{"formula": "Zn₃Pt₂Y₃", "sg": "No. 63", "xc": "DFT-r2SCAN", "G [GPa]": 21, "Young's modulus [GPa]": 58}
{"formula": "(0 1 0) SnY₅Te₅ surface", "sg": "No. 12", "xc": "r2SCAN+rVV10", "work function φ [eV]": 3.63}
{"formula": "IrPa₃Sr₈F₄₄", "sg": "No. 1", "xc": "DFT-r2SCAN", "remark": "the magnetic order is undecided", "largest atomic magnetic moment [μB]": 0.52, "μ_0M_s [T]": 0.03, "energy by which FM order is favored over the best competing order [meV per magnetic atom]": 0.0}
{"formula": "Cd2SnSiP4", "sg": "I-4", "xc": "the study of doping limits (r2SCAN, against HSE06's band edges)", "n-type doping limit (E_CBM − EF) [eV]": 0.25, "E_pin(p-type) − E_VBM [eV]": 0.31}
{"formula": "AlTi₂C MAX phase", "sg": "No. 194", "xc": "DFT-r2SCAN", "V/N [Å³ per atom]": 13.8}
{"formula": "AlTaBr8", "sg": "Cmcm", "xc": "r2SCAN+rVV10", "theoretical density [g/cm^3]": 4.43, "signed distance to the hull of all other phases (positive above) [meV per atom]": 6, "cohesive energy of the solid [eV/atom]": 3.52}
{"formula": "Cr2B3", "sg": "Cmcm", "xc": "DFT-r2SCAN", "theoretical density [g/cm^3]": 5.63, "signed distance to the hull of all other phases (positive above) [meV per atom]": 11, "cohesive energy of the solid [eV/atom]": 5.48, "density of states at the Fermi level [per eV per atom]": 0.45, "observed": "density 5.6 g/cm³ (theoretical density)"}
{"formula": "Fe₆Nb₇ μ phase", "xc": "DFT-r2SCAN", "ΔEf [eV/atom]": -0.02}
{"formula": "Ag3AsSe3", "sg": "R3c", "xc": "DD-r2SCANH with spin-orbit coupling", "computed bandgap [eV]": 1.38}
{"formula": "BeTi₆Te₂", "sg": "No. 189", "xc": "DFT-r2SCAN", "G [GPa]": 68, "Young's modulus [GPa]": 171}
{"formula": "RbTmW₂O₈ (rubidium thulium double tungstate)", "sg": "No. 164", "xc": "DFT-HSE06", "V/N [Å³ per atom]": 20.2}
{"formula": "(0 1 0) Li₄Co₃Ti₃O₁₆Te₂ surface", "sg": "No. 8", "xc": "r2SCAN+U", "E_ads(H) on an anion [eV]": -0.74}